Calculated properties

At the r²SCAN level, elemental rubidium (I4/mmm) shows a density of 1.501 g/cm^3, a mean nearest-neighbour distance of 4.971 angstrom, a unit cell dimension c of 5.645 angstrom and a shortest distance between rubidium and a neighbouring atom of 4.971 angstrom. In the lab, Rb (cubic, Im-3m) shows a density of 1.53 g/cm³.

According to GGA-PBEsol, VPd2Au (P4/mmm) (-1.5% uniaxial strain along [100]) has a minimum optical phonon frequency ω_min at the Γ point (imaginary modes negative) of 75.37 cm-1.

At the GGA-PBEsol level, Be₃CdSeTe₃ (R3m) (remark: without LO-TO splitting) shows an ω_max(Γ) of 534 cm-1.

At the LDA level, CoCuIn3 (P3m1) (+3% biaxial strain in the (11-20) plane) shows a DOS near E_F (about ±0.2 eV) of 0.403 states/eV per atom.

According to r²SCAN, HgCd₃O₄ (Pmmm) has a minimum optical phonon frequency ω_min at the Γ point (imaginary modes negative) of 73.10 cm-1.

According to GW (G0W0 from r²SCAN), Sr2Sc2O5 (C2/m) (at 5 GPa) has a calculated min. direct gap of 5.400 eV.

At the HSE level, Nb₂Ge (P-62m) shows a DOS near E_F (about ±0.2 eV) of 0.740 states/eV per atom.

At the HISS level, Ag4Cl3Br (I-42m) shows a calculated band-gap energy of 3.23 eV.